First-principles data

Crystal  System  Functional  Remark  ²H QCC (C_Q) [MHz]  Quadrupolar asymmetry parameter η$_Q$
amorphous InGaZnO4  H atom (neighbours Ga at 1.62 Å (which has 3 O), In at 2.21 Å (5 O); nearest O at 2.58 and 2.97 Å) at an O vacancy holding one H (charge +1; as H on metal; the missing O was bonded to 2 In and 1 Ga; nearest metals Ga at 1.8 Å, In at 2.2 Å, In at 3.0 Å, Ga at 3.7 Å and Ga at 3.7 Å)  HSE06 on r2SCAN geometries  such values missed their lab check, which had only other elements; a learned potential made the glass  0.062  0.35